Simulation summary

[r2SCAN+rVV10] amorphous SiO₂ with a surface OH density of 4.1 nm⁻², reaction O-H* + O-InCl2* → (O)2InCl* + HCl (later ligand exchange; following O-H* + InCl3 → O-InCl2* + HCl; the grafted In is bonded to one O and one OH of the surface), cell area 1.45 nm² (remark: one patch of a glass that a learned potential made; the saddle may be that of another motion; charges from the smooth valence density): q_Bader(reacting O) at the TS = -1.48 e, q_Bader(reacting H) at the TS = 0.36 e, q_Bader(reacting In) at the TS = 1.88 e, q_Bader(reacting Cl) at the TS = -0.30 e